Calculated properties

With r²SCAN, we obtain for Pd2Tl [P63/mmc] a V/N of 17.5 A^3/atom. With PBE, we obtain for H3IrLu [Pm-3m] a V/N of 9.7 A^3/atom.